Calculated properties

At the DFT (r2SCAN) level, P5S (Pm) shows a formation energy per atom of 0.03 eV atom⁻¹.
At the DFT (r2SCAN) level, Ca7K (Fm-3m) shows a transparency bandwidth above the lowest plasmon energy of 0.17 eV, a width of the photon-energy interval showing hyperbolic behaviour of 0.00 eV, a C*_ab of 8, a CIELAB L* of 91, an a* of -2 and a CIELAB yellow-blue coordinate b* of 7.
At the r2SCAN+rVV10 level, Pb2CaCl6 (P-62m) shows a magnetic moment per atom of 0.00 μ_B/atom.
According to DFT (r2SCAN), In4Ti3 (P4/mbm) has an electron group velocity at the Fermi surface of 2.75 10⁵ m/s.
According to DFT (r2SCAN), TiK2Cl6 (I4/m) has a formation energy per atom of -2.08 eV atom⁻¹. Measurements on TiK2Cl6 (Fm-3m) find a formation enthalpy of -1747 kJ/mol, or -2.012 eV/atom.
According to r2SCAN+rVV10, Sr3SbI3 (Pm-3m) has a magnetic moment per atom of 0.00 μ_B/atom.
According to r2SCAN+rVV10, Sn2Y3Ge3 (Cmcm) (wavelength: 633, thickness: 10) has a minimum plasma frequency over polarization directions of 1.44 eV, an optical reflectivity at a wavelength of 633 nm of 51 %, a plasmonic quality factor −ε_1/ε_2 at 633 nm of 0.00, a CIELAB L* of 75, an a* of 3 and a CIELAB yellow-blue coordinate b* of -1.
At the hybrid DFT (HSE06) level, NbIrBa2O6 (Fm-3m) shows a calculated min. direct gap of 2.99 eV.